Computed values

| Crystal | Space group | Case | Theory | Electronic density of states near the Fermi level (within about 0.2 eV) [states/eV per atom] |
|---|---|---|---|---|
| TiNi$_2$CuAl$_2$ | Amm2 | (010) slab, 6.3 Å film | DFT-PBEsol | 0.740 |
| La$_4$Br$_5$Cl | C2/m | (010) slab, 8.0 Å film | DFT-PBEsol | 0.926 |